Compound & Symmetry & Case & Theory & Remark & Energy relative to the Cm ordering with 50% unlike pairs [meV atom⁻¹] \\
\hline
W4S3Se5 & No. 8 & Cm order with 55% unlike pairs & GGA-PBE & doubtful: it includes the strain energy of another functional's geometry & -1.195 \\
InAl2Sb3 & No. 8 & - & rSCAN & doubtful: it includes the strain energy of another functional's geometry & 7.692 \\